compound	space group	theory	result
SrSnS₂	P4/mmm	HSE06	theoretical band gap 0.32 eV
Hf₃SSe₃Te₂	P3m1	r²SCAN	density of states within about 0.2 eV of the Fermi level 0.157 states/eV per atom
Sc₂RuPd	P4/mmm	WC	density of states within about 0.2 eV of the Fermi level 0.308 states/eV per atom
BaSrMnWO₆	F4̄3m	GGA-PBEsol	magnetic moment 0.47 μB per atom